Calculated properties

Crystal  Space group  Case  Method  Remark  Result
tetragonal Al5 Ru1  I4/mcm, tetragonal  -  SevenNet-l3i5 (machine-learned potential)  -  elastic constant C44 31.79 GPa; Poisson's ratio (Hill average) 0.374; longitudinal speed of sound in a polycrystal 6.064 km/s; transverse speed of sound in a polycrystal 2.719 km/s; elastic Debye temperature 356.7 K
tetragonal Pd2 Ti1  I4/mmm, tetragonal  uniaxial strain ∥ [100]: +1%  PBEsol+DMFT  -  largest lasting moment of a d shell in the paramagnet 0.139 μB; largest instantaneous moment of a d shell 1.587 μB; mass enhancement of the quasiparticles 1.143
trigonal Al1 Co2 Ga2  P-3m1, trigonal  -  DFT-HSE06  -  elastic constant C33 339.2 GPa; elastic constant C44 59.09 GPa; Poisson's ratio (Hill average) 0.296; longitudinal speed of sound in a polycrystal 5.982 km/s; transverse speed of sound in a polycrystal 3.220 km/s; elastic Debye temperature 452.8 K
monoclinic Ag2 S2 Se2 Si1 Zn1  C2, monoclinic  -  DFT-r2SCAN  -  mean distance from Se to its 4 nearest neighbours 2.514 Å; mean distance from S to its 4 nearest neighbours 2.406 Å
Cs2SrSn2S4  C2/m  -  DFT-HSE06  -  density 4.036 g/cm³; mean distance to the nearest neighbour 2.793 Å; lattice constant a 18.16 Å; lattice constant b 4.159 Å; lattice constant c 8.820 Å; β of the conventional cell 117.3 °
orthorhombic Ba2 S4 Si1  Ama2, orthorhombic  lattice fixed to that of Sr2SiS4  DFT-PBEsol  without LO-TO splitting  highest zone-center phonon 534 cm-1
hexagonal N1 W2  P63/mmc, hexagonal  (10-10)-plane biaxial strain: +3%  r2SCAN+SOC  -  density of states within about 0.2 eV of the Fermi level 0.521 states/eV per atom; energy relative to the unstrained cell 39.50 meV/atom; mean in-plane stress, positive in tension 16.03 GPa
ZrNb3C2N2  P4/mmm  -  PET-OMat-S (machine-learned potential)  -  volume 11.6 Å³/atom